DFT results

Within r2SCAN with HSE06 band edges, HfGe on Si(111) is found to have an electron barrier of 0.0401 eV and a hole barrier of 1.08 eV.